Crystal; Case; Theory; Remark; C_Q (e²qQ/h) of ¹⁷O [MHz]; Asymmetry parameter η of the electric field gradient tensor
amorphous InGaZnO4 of low density (5.53 g/cm³); "O atom (bonded to 1 In, 1 Ga and 1 Zn; 3.73 Å from the defect) at an O vacancy holding one H (charge +1; as H on metal; the missing O was bonded to 3 In and 1 Ga; nearest metals Ga at 1.9 Å, In at 2.3 Å, In at 2.4 Å, In at 2.5 Å and In at 3.0 Å)"; DFT (r2SCAN); "such values missed their lab check; a learned potential made the glass"; 5.55; 0.73